fluorine-terminated m-ZrO2(-111) with a F surface density of 18.0 nm⁻², reaction Zr* + 4 F* + 2 HI(g) → Zr vacancy + ZrF2I2(g) + 2 HF(g) at a top Zr atom (originally bonded to 6 F; already out on the surface, 6.4 Å from its lattice site), 1.33 nm² supercell with the surface rebuilt
functional: rev-vdW-DF2//r2SCAN+rVV10
remark: r2SCAN+rVV10 missed its lab check on which materials etch; the surface has many rebuilt forms, and lower ones may exist; the surface is metastable, as it has a lower form
overall reaction energy per atom removed: 2.73 eV

solid CrF3 [R-3c], etch reaction CrF3(s) + Hhfac(g) → CrF2(hfac)(g) + HF(g)
functional: r2SCAN+rVV10
overall reaction energy per atom removed: 3.11 eV

(10-10) surface of LaCl3, reaction La* + 3 Cl* + Hacnac(g) → La vacancy + LaCl2(acnac)(g) + HCl(g) (acnac = 4-iminopent-2-en-2-olate) at a top La atom (originally bonded to 8 Cl), 1.96 nm² supercell
functional: r2SCAN+rVV10
remark: this method missed its lab check on which materials etch
overall reaction energy per atom removed: 4.69 eV

fluorinated anatase TiO2(101), with 10.3 F per nm², reaction Ti* + 4 F* + 4 Ga(NMe2)3(g) → Ti vacancy + Ti(NMe2)4(g) + 4 GaF(NMe2)2(g) at a top Ti atom (originally bonded to 4 O and 2 F), 1.16 nm² supercell
functional: HSE06-D3(BJ)//r2SCAN+rVV10
remark: r2SCAN+rVV10 missed its lab check on which materials etch
overall reaction energy per atom removed: 4.75 eV

ZnF2(101), reaction Zn* + 2 F* + CH4(g) → Zn vacancy + ZnF(CH3)(g) + HF(g) at a top Zn atom (originally bonded to 5 F), 1.32 nm² cell
functional: RPBE//r2SCAN+rVV10
remark: r2SCAN+rVV10 missed its lab check on which materials etch
overall reaction energy per atom removed: 2.63 eV

solid ScF3 [Pm-3m], etch reaction ScF3(s) + N2H4(g) → ScF3(N2H4)(g)
functional: rev-vdW-DF2//r2SCAN+rVV10
remark: only r2SCAN+rVV10 has a lab check's verdict
overall reaction energy per atom removed: 1.82 eV

α-AlF3 (01-12) surface with one additional AlF3 unit on it, reaction Al* + 3 F* + 3 Htfac(g) → Al(tfac)3(g) + 3 HF(g) (tfac = trifluoroacetylacetonate) at the added Al atom (originally bonded to 5 F), 1.92 nm² supercell
functional: r2SCAN+rVV10
remark: this method missed its lab check on which materials etch
overall reaction energy per atom removed: 2.15 eV

bulk NiF2 [P42/mnm], etch reaction NiF2(s) + 2 HBr(g) → NiBr2(g) + 2 HF(g)
functional: ωB97M-V//r2SCAN+rVV10
remark: only r2SCAN+rVV10 has a lab check's verdict
overall reaction energy per atom removed: 2.12 eV

GaF3(01-12) surface with one added formula unit of GaF3, reaction Ga* + 3 F* + C2H6(g) → GaF2(C2H5)(g) + HF(g) at the added Ga atom (originally bonded to 6 F), 2.01 nm² supercell
functional: rev-vdW-DF2//r2SCAN+rVV10
remark: r2SCAN+rVV10 missed its lab check on which materials etch
overall reaction energy per atom removed: 2.65 eV

amorphous ZrF4, reaction Zr* + 4 F* + 2 HBr(g) → Zr vacancy + ZrF2Br2(g) + 2 HF(g) at a top Zr atom (originally bonded to 6 F), 1.39 nm² cell
functional: HSE06-D3(BJ)//r2SCAN+rVV10
remark: r2SCAN+rVV10 missed its lab check on which materials etch; one site of one small amorphous model
overall reaction energy per atom removed: 2.97 eV

solid PbF2 [Fm-3m], etch reaction PbF2(s) + 2 HI(g) → PbI2(g) + 2 HF(g)
functional: HSE06-D3(BJ)//r2SCAN+rVV10
remark: only r2SCAN+rVV10 has a lab check's verdict
overall reaction energy per atom removed: 0.78 eV

solid PdCl2 [Pnnm], etch reaction PdCl2(s) + NMe3(g) → PdCl2(NMe3)(g)
functional: r2SCAN+rVV10
overall reaction energy per atom removed: 1.08 eV

(01-12) surface of InF3, reaction In* + 3 F* + 2 CH3CN(g) → In vacancy + InF3(CH3CN)2(g) at a top In atom (originally bonded to 6 F), 1.17 nm² supercell
functional: RPBE//r2SCAN+rVV10
remark: not checked against measurements
overall reaction energy per atom removed: 2.17 eV

β-ZrF4(100) with one added ZrF4 unit, reaction Zr* + 4 F* + 2 SiBr4(g) → ZrF2Br2(g) + 2 SiFBr3(g) at the added Zr atom (originally bonded to 6 F), 1.54 nm² supercell
functional: rev-vdW-DF2//r2SCAN+rVV10
remark: r2SCAN+rVV10 missed its lab check on which materials etch
overall reaction energy per atom removed: 0.83 eV

(001) surface of SnF4, reaction Sn* + 4 F* + 4 C2H6(g) → Sn vacancy + Sn(C2H5)4(g) + 4 HF(g) at a top Sn atom (originally bonded to 6 F), 1.65 nm² supercell
functional: HSE06-D3(BJ)//r2SCAN+rVV10
remark: r2SCAN+rVV10 missed its lab check on which materials etch
overall reaction energy per atom removed: 6.93 eV

La2O3(0001) (hexagonal, bare surface), reaction La* + 3 HCl(g) + NH3(g) → La vacancy holding 3 H + LaCl3(NH3)(g) at a top La atom (originally bonded to 6 O), 1.20 nm² supercell
functional: rev-vdW-DF2//r2SCAN+rVV10
remark: not checked against measurements; the last uptake includes an O atom's return to its site
overall reaction energy per atom removed: -2.06 eV

fluorinated α-Al2O3(0001), with 10.2 F per nm², reaction Al* + 3 F* + iPrOH(g) → Al vacancy + AlF2(OiPr)(g) + HF(g) at a top Al atom (originally bonded to 3 F and 3 O), in a rebuilt form of the surface, 1.37 nm² cell
functional: ωB97M-V//r2SCAN+rVV10
remark: r2SCAN+rVV10 missed its lab check on which materials etch; the surface has many rebuilt forms, and lower ones may exist
overall reaction energy per atom removed: 5.10 eV

CuCl(110), reaction Cu* + Cl* + 2 pyridine(g) → Cu vacancy + CuCl(py)2(g) (py = pyridine) at a top Cu atom (originally bonded to 3 Cl), 1.60 nm² cell
functional: r2SCAN+rVV10
remark: not checked against measurements; the whole slab distorted, so it may not be the real surface
overall reaction energy per atom removed: 0.30 eV

(10-14) surface of FeCl2, reaction Fe* + 2 Cl* + 2 CH3CN(g) → Fe vacancy + FeCl2(CH3CN)2(g) at a top Fe atom (originally bonded to 5 Cl), 1.50 nm² supercell
functional: r2SCAN+rVV10
remark: not checked against measurements; includes a rearrangement of the surface; the vacancy's form may be peculiar to r2SCAN+rVV10
overall reaction energy per atom removed: 0.46 eV

YF3(010) surface with one added formula unit of YF3, reaction Y* + 3 F* + Hacac(g) → YF2(acac)(g) + HF(g) at the added Y atom (originally bonded to 6 F), 1.66 nm² supercell
functional: ωB97M-V//r2SCAN+rVV10
remark: r2SCAN+rVV10 missed its lab check on which materials etch
overall reaction energy per atom removed: 2.53 eV